Calculated properties

1. clean TiN (100) facet, Mo(CO)6 adsorbed on a full inhibitor layer of isopropanol (bound by iPrOH → C3H7O* + ½ H2; 5.0 per nm²), less one molecule per cell,, in-plane cell area 1.78 nm²: r²SCAN+rVV10 shortest O–Ti distance between the molecule and the surface (O in the molecule, Ti in the surface) 2.21 angstrom, z-position of the precursor Mo relative to the top heavy atom of the undisturbed layer 0.5 angstrom, net Bader charge of the adsorbed molecule -0.49 e